Within r2SCAN+rVV10, Pt$_3$Au in P4/mmm, No. 123 is found to have a N(E) within ~0.2 eV of E$_F$ of 1.410 states/eV per atom and a ⟨v$_F$⟩ of 3.379 10⁵ m/s.

Within HSE06, Pt$_5$GaP in P4/mmm, No. 123 is found to have a N(E) within ~0.2 eV of E$_F$ of 0.106 states/eV per atom.

WMoSiGe$_3$ in Amm2, No. 38 was studied in LDA, where its N(E) within ~0.2 eV of E$_F$ equals 0.206 states/eV per atom.

Within PBEsol, SrNi$_2$In$_2$ in I4/mmm, No. 139 is found to have a N(E) within ~0.2 eV of E$_F$ of 0.696 states/eV per atom, a shear modulus (VRH average) of 27.67 GPa, a Hill-averaged Young's modulus of 74.19 GPa, an elastic constant C$_{11}$ of 114.2 GPa, an elastic constant C$_{12}$ of 48.64 GPa and an elastic constant C$_{13}$ of 66.00 GPa.

IrPt$_3$ in Pmmm, No. 47 was studied in HSE06, where its N(E) within ~0.2 eV of E$_F$ equals 0.912 states/eV per atom and its ⟨v$_F$⟩ equals 4.611 10⁵ m/s.

Ru$_2$Ni in I4/mmm, No. 139 (constrained to the Ru$_2$Pt lattice) was studied in r2SCAN+rVV10, where its N(E) within ~0.2 eV of E$_F$ equals 1.245 states/eV per atom, its ⟨v$_F$⟩ equals 3.767 10⁵ m/s, its Drude plasma energy ħω_p averaged over directions equals 6.602 eV, its intraband plasma frequency ω$_p$ (E ∥ ab) equals 7.131 eV, its c-axis unscreened plasma energy equals 5.391 eV and its ρ × λ (directional average) equals 5.507 10⁻¹⁶ Ω m².

Pd$_2$Ni$_2$GeSi in P4mm, No. 99 was studied in r2SCAN, where its N(E) within ~0.2 eV of E$_F$ equals 0.148 states/eV per atom, its Drude plasma energy ħω_p averaged over directions equals 3.559 eV, its intraband plasma frequency ω$_p$ (E ∥ ab) equals 3.632 eV, its c-axis unscreened plasma energy equals 3.411 eV, its ρ × λ (directional average) equals 26.19 10⁻¹⁶ Ω m² and its in-plane ρλ product equals 24.62 10⁻¹⁶ Ω m².

Cu3Au-type Pt$_3$Sn ((001) biaxial strain, ε = +2%) was studied in r2SCAN+SOC, where its N(E) within ~0.2 eV of E$_F$ equals 0.299 states/eV per atom, its ⟨v$_F$⟩ equals 2.830 10⁵ m/s, its strain-induced change in total energy equals 8.977 meV atom⁻¹ and its average in-plane stress (tensile positive) equals 4.291 GPa.

Within HSE06, YRe₂Ga₂C in No. 123 (keeping the YMn₂Ga₂C lattice) is found to have a N(E) within ~0.2 eV of E$_F$ of 0.359 states/eV per atom.

Within HSE06, WRu2Ag in Ama2 is found to have a N(E) within ~0.2 eV of E$_F$ of 0.603 states/eV per atom.

Within HSEsol, Sc$_6$In$_2$O in Fm-3m, No. 225 is found to have a N(E) within ~0.2 eV of E$_F$ of 0.855 states/eV per atom.

Within PBEsol, bismuth copper oxytelluride (BiCuOTe) in P4/nmm, No. 129 is found to have a N(E) within ~0.2 eV of E$_F$ of 0.098 states/eV per atom, a shear modulus (VRH average) of 28.44 GPa, a Hill-averaged Young's modulus of 76.06 GPa, an elastic constant C$_{11}$ of 137.0 GPa, an elastic constant C$_{12}$ of 58.49 GPa and an elastic constant C$_{13}$ of 57.02 GPa.